* Mg2HgZnS4 (P3m1): r²SCAN volume 22.7 Å³/atom